transition-state theory on ωB97M-V//r2SCAN+rVV10 gives HfCl4 adsorbed on a full inhibitor layer of (dimethylamino)dimethyl(octyl)silane (bound by SiMe2(nOct)(NMe2) + H* → SiC10H23* + C2H7N; 2.8 per nm²), less one molecule per cell, on amorphous SiO2 with 4.1 OH per nm² (1.45 nm² cell) (remark: not checked against measurements; one patch of a glass that a learned potential made; the reference layer relaxed to a lower form; the slab has a lower form; with estimated vibrations) an Arrhenius parameter E_a of molecular desorption at 250 °C of 1.06 eV, a log10 of the rate coefficient for molecular desorption in s⁻¹ at 150 °C of 4.8, a log10 of the rate coefficient for molecular desorption in s⁻¹ at 250 °C of 7.3 and a log10 of the rate coefficient for molecular desorption in s⁻¹ at 350 °C of 8.9. rev-vdW-DF2//r2SCAN+rVV10 gives the reaction Mo(cht)(CO)3 → C10H7MoO3* + H* (by C-H scission, on the surface's metal atoms; Mo(cht)(CO)3 = tricarbonyl(cycloheptatriene)molybdenum) at a full inhibitor layer of bis(dimethylamino)dimethylsilane (bound by SiMe2(NMe2)2 → SiC4H12N* + C2H6N*; 1.1 per nm²), less one molecule per cell, on bare TiN(100) (1.78 nm² cell) (remark: not checked against measurements) a transition-state energy relative to the separated reactants of -0.20 eV, an energy barrier with respect to the adsorbed state of 1.39 eV, an E_TS(inhibited) − E_TS(uninhibited), each at its best site of -0.04 eV and a reaction energy from the separated reactants to the adsorbed products of -0.57 eV. ωB97M-V//r2SCAN+rVV10 predicts that H2 adsorbed on a-HfO2 with chemisorbed Mo(NtBu)2(NMe2) (OH: 6.7 nm⁻², bound through O, formed from Mo(NtBu)2(NMe2)2 + O-H* with HNMe2 released) (2.39 nm² cell) (remark: not checked against measurements; one patch of a glass that a learned potential made; the reference surface relaxed to a lower form) has an adsorption energy for molecular (undissociated) adsorption, negative if favorable of -0.09 eV. rev-vdW-DF2//r2SCAN+rVV10 gives the reaction Cu(dmap)2 → Cu(dmap)* + dmap* (Cu(dmap)2 = bis(1-dimethylamino-2-propoxo)copper) on bare Cu(111) surface (1.48 nm² cell) (remark: r2SCAN+rVV10 missed its lab check on barriers; a higher saddle may lie on the way; a lower, reacted state exists) an energy barrier with respect to the adsorbed state of 0.53 eV. rev-vdW-DF2//r2SCAN+rVV10 gives RuO4 adsorbed on a full inhibitor layer of 1-octanethiol (bound by OctSH → C8H17S* + ½ H2; 5.7 per nm²), less one molecule per cell, on bare Ru(0001) surface (1.57 nm² cell) (remark: not checked against measurements; its electronic state is in doubt; the reference layer relaxed to a lower form) an adsorption energy for molecular (undissociated) adsorption, negative if favorable of -3.70 eV. transition-state theory on rev-vdW-DF2//r2SCAN+rVV10 gives the reaction [C4H9S]* + SiH2(NEt2)2 → NEt2* + [C4H9S]SiH2(NEt2) (SiH2(NEt2)2 = bis(diethylamino)silane) at a full inhibitor layer of butanethiol (bound by BuSH → C4H9S* + ½ H2; 6.1 per nm²) on bare W(110) surface (1.48 nm² cell, gas at 10 Pa) (remark: not checked against measurements; from a constrained structure, not a true saddle; with estimated vibrations) a log10 of the forward rate constant from the adsorbed state (s⁻¹) at 250 °C of -79.9.